| Crystal | Symmetry | Functional | Remark | Result |
|---|---|---|---|---|
| ScPd7P2 | I4/mmm | DFT (r2SCAN) | - | mean Bader charge (Sc) 1.68 e; mean Bader charge (Pd) -0.24 e; mean Bader charge (P) 0.01 e |
| Sr4Al5Si6 | Cmc21 | DFT (r2SCAN) | - | resistivity times mean free path along worst axis 74.4 ×10⁻¹⁶ Ω m² |
| FeNdGe₂ | P-1 | DFT (r2SCAN) | - | largest spin moment within a sphere without 4f moments 2.19 μB |
| CaLa3Rh8 | R3m | DFT (r2SCAN) | metallic, and in good metals electrons carry most of the heat | bulk over shear modulus 3.08; longitudinal sound speed 4.61 km/s; transverse sound speed 2.19 km/s; mean sound speed 2.47 km/s; Debye temperature 278 K; minimum lattice thermal conductivity 0.72 W/(m K) |
| RbH₂PO₄·H₂O | P2₁/c | DFT (r2SCAN) | - | electrons per atom (filled shells, Rb 4p) 6.0; band centre from the valence band top (filled shells, Rb 4p) -7.79 eV; electrons per atom (filled shells, H 1s) 0.4; band centre from the valence band top (filled shells, H 1s) -6.54 eV; electrons per atom (filled shells, P 3p) 1.1; band centre from the valence band top (filled shells, P 3p) -4.82 eV |
| RhMnBi₂O₈ | Cmmm | DFT (r2SCAN) | - | largest spin moment within a sphere 2.72 μB |
| BaSbO₂F | Cmcm | DFT (r2SCAN) | - | formation energy -2.56 eV/atom |
| ZnPdIrMg | F-43m | DFT (r2SCAN) | - | shear modulus 70.7 GPa; Young's modulus 185 GPa; Poisson ratio 0.31; density 11.3 g/cm³; hydrostatic bulk modulus 162 GPa; universal anisotropy index 0.89 |
| SrMg2Al2 | I4/mmm | DFT (r2SCAN) | - | mean Bader basin volume (Sr) 21.6 Å³; mean Bader basin volume (Mg) 9.7 Å³; mean Bader basin volume (Al) 43.9 Å³ |
| Zn₂BiK₃O₆ | C2/m | DFT (r2SCAN) | - | energy above hull 32 meV/atom; cohesive energy 3.54 eV/atom; density 5.60 g/cm³; formation energy with spin-orbit coupling -1.432 eV/atom |
| Ba2EuTaO6 | R-3 | DFT (r2SCAN) | - | field gradient Vzz (Ba) 3.13 ×10²¹ V/m²; field gradient's asymmetry (Ba) 0.05; quadrupole coupling size (Ba) 17.9 MHz; highest NQR line (Ba) 8.94 MHz; field gradient Vzz (Ta) 0.47 ×10²¹ V/m²; field gradient's asymmetry (Ta) 0.08 |
| Ag₆La₂Ca | P6/mmm | DFT (r2SCAN) | - | states at the Fermi level per eV per atom of its element (Ca 3d) 0.54; states at the Fermi level per eV per atom of its element (La 5d) 1.57; states at the Fermi level per eV per atom of its element (La 4f) 0.18; states at the Fermi level per eV per atom of its element (Ag 4d) 0.046 |